Mo3Cu2Al3 in P3m1 by PET-OMat-S (machine-learned potential) → B0 138 GPa
Be2Pb2PAs3 in C2 by MACE-MPA-0 (machine-learned potential) → B0 68 GPa
Cu2PtNi in Pmmm by DFT (PBEsol) → B0 208 GPa
NbPt in P4/mmm by BEEF-vdW → B0 221 GPa
Pb3MgSnTe5 in R3m by PET-OMAD-S (machine-learned potential) → B0 41 GPa
La3H3I2ClBr3 in Cm by rVV10 → B0 25 GPa
CuAuCdSiTe4 in I-4 by N12 → B0 51 GPa
LaAg2GaS4 in I-4 by MACE-MPA-0 (machine-learned potential) → B0 46 GPa
ZrWC in P-62m by DFT (PBEsol) → B0 254 GPa
Mg2IrCu3 in R-3m by SevenNet-0 (machine-learned potential) → B0 121 GPa
Nb3IrNi2 in P4/mmm by hybrid DFT (HSE06) → B0 225 GPa
Ta3C2S in P63/mmc by MACE-MPA-0 (machine-learned potential) → B0 270 GPa
PtPdTe4 in P21/c by rVV10 → B0 78 GPa
HfZr2Rh in P4/mmm by hybrid DFT (HSE06) → B0 129 GPa
Pd2Zn3 in R-3m by DFT (PBEsol) → B0 144 GPa
BaCa2LaCu in P4/mmm by MACE-MPA-0 (machine-learned potential) → B0 21 GPa
Ba2Mg2TeSe3 in Pm by SevenNet-l3i5 (machine-learned potential) → B0 32 GPa
Mn2AlSi in I4mm by hybrid DFT (HSE06) → B0 190 GPa
ScPt2Ga in P4/mmm by PET-OMAD-S (machine-learned potential) → B0 157 GPa
PbZn3TeS3 in Pm by DFT (PBEsol) → B0 52 GPa
Hf2SnS2Se4 in P3m1 by PET-OMAD-S+D3(BJ) (machine-learned potential) → B0 43 GPa
ZnGaAsO in Pca21 by hybrid DFT (HSE06) → B0 89 GPa
Fe4PdPt3 in I4/mmm by PET-OMat-S (machine-learned potential) → B0 187 GPa
Ag2TeBr6 in R-3 by DFT-LDA → B0 24 GPa